(001) TiO2 surface (Pnma, #62), 18.1 Å film / rSCAN (remark: doubtful: it includes the strain energy of another functional's geometry) / surface energy per unit area: 0.82 J/m2 [expt.: TiO2 (rutile, P42/mnm): mean surface energy = 2.2 J/m² (calorimetry)]